DFT results

CaSn2O3 (Pnma) by HSE06 hybrid DFT => calculated Eg (direct) 2.18 eV
Cs2Rh2Sn (R-3m) by r2SCAN+rVV10 (remark: the magnetic order is undecided) => net magnetic moment μ 0.08 Bohr magnetons per atom
AgCuGa2Te2Se2 (C2), temperature: 300 by Boltzmann equation in the hybrid HSE06 => direction-averaged lattice thermal conductivity κ_lat at 300 K from the HSE06 phonon BTE 2.06 W/m·K, lowest directional lattice thermal conductivity at 300 K from the Boltzmann transport equation with HSE06 1.87 W/m·K, max-to-min anisotropy ratio of the phonon thermal conductivity at 300 K from HSE06 BTE calculations 1.24, average phonon linewidth-to-frequency ratio at 300 K from the Boltzmann transport equation with HSE06 3.32 %, relative coherence contribution to the lattice thermal conductivity at 300 K (BTE, HSE06) 4.93 %
ScTi4N5 (Immm) by r2SCAN meta-GGA => phonon-limited resistivity along the most conductive direction at 300 K 21.32 micro-ohm cm
RbBrO3 (R3m) by r2SCAN meta-GGA => calculated bandgap 4.39 eV
ZrAuGa (P-6m2), (10-12) slab by DFT (PBEsol) => surface energy γ 1.63 J m-2
MgGaO(BO3) (Pnma) by r2SCAN+rVV10 => ΔEf -2.63 eV/atom
Be2GeSiN4 (I-4) by r2SCAN, without spin-orbit coupling, over all directions => electron band mass 0.40 mₑ